Computed values

[r2SCAN] aluminium nitride in P6₃mc, ordered substitutional alloy with C occupying 1/8 of the Al sites, WZ structure, P3m1 Al₇CN₈ cell, charge state q = 0, tension ∥ [0001], other σij = 0 (remark: run without spin, though a magnetic state lies lower at the highest stress): true stress in tension at 8.4% strain = 25.0 GPa
[HSE06] substitutional nitrogen impurity (N_O) in amorphous In-Ga-Zn-O of composition In:Ga:Zn = 3:2:1, on O site, pre-defect bond distances 2.00 Å to Ga and 2.15/2.17/2.23 Å to In, EC − EF = 0, w.r.t. ½N₂ and ½O₂ (remark: a learned potential made the glass; not checked against measurements, and a related check on crystals missed; a single hole may be bound too weakly; one site in one model): defect formation energy, q = 0 = 5.08 eV
[PBEsol] interstitial C in a stack of monoclinic ZrO2(010) between TiN(001) electrodes with 5.5 more O per nm², 1.3 Å from the electrode's outer plane at interface 1, 9.2×10¹³ per cm² (remark: one site in one model; another form of the defect shifts it differently; only its sign was checked against measurements): change in electron barrier height, ΔΦB,n (positive = higher EWF) = -0.23 eV
[transition-state theory on ωB97M(2)//PBE0-D3(BJ)] gas-phase reaction BMe2(OiPr) → BMe2(OH) + propene (remark: not checked against measurements): log10 of the first-order rate coefficient at the high-pressure limit, in s⁻¹, at 200 °C = -14.9, log10 of the first-order rate coefficient at the high-pressure limit, in s⁻¹, at 300 °C = -9.8, log10 of the first-order rate coefficient at the high-pressure limit, in s⁻¹, at 400 °C = -6.3